Calculated properties

SevenNet-0 (machine-learned potential) gives LaHgAl3 (space group I4mm) a formation enthalpy of -0.41 eV per atom.
PBE+U predicts that Ba3Fe2Ge4O14 (space group C2) has a formation enthalpy of -2.43 eV per atom.
SevenNet-l3i5 (machine-learned potential) gives Rh3Pb2S2 (space group R-3m) a formation enthalpy of -0.38 eV per atom.
PBEsol+D3(BJ) predicts that Cd5ZnS5Se (space group P31m) (remark: doubtful: it includes the strain energy of another functional's geometry) has a formation enthalpy of -0.65 eV per atom.
DFT-PBEsol predicts that Ga4P3As (space group I-42m) has a formation enthalpy of -0.38 eV per atom.
rev-vdW-DF2 gives Sn4Pb4C5Ge3 (space group P3m1) a formation enthalpy of 0.91 eV per atom.
rev-vdW-DF2 predicts that WTaSeTe3 (space group P3m1) has a formation enthalpy of -0.26 eV per atom.
DFT-r2SCAN gives Ir2NbVO8 (space group Pmmm) (remark: doubtful: it includes the strain energy of another functional's geometry) a formation enthalpy of -1.82 eV per atom.
DFT (LDA) gives Sr3CoFe2O6 (space group P4/mmm) a formation enthalpy of -2.22 eV per atom.
MACE-MPA-0 (machine-learned potential) predicts that Mg2ZrGeO6 (space group R3) has a formation enthalpy of -2.70 eV per atom.
r2SCAN+D3(BJ) predicts that pyrite-type CuS2 (input structure: Pa-3) (remark: doubtful: it includes the strain energy of another functional's geometry) has a formation enthalpy of -0.28 eV per atom.
rSCAN predicts that Pb2SnTiO6 (space group P4/mmm) (remark: doubtful: it includes the strain energy of another functional's geometry) has a formation enthalpy of -2.10 eV per atom.